A neutral Te vacancy in RuTeS (space group P213) was studied in r²SCAN+rVV10 with the RPA's correction, where its Te vacancy formation energy with RPA correction equals 4.20 eV.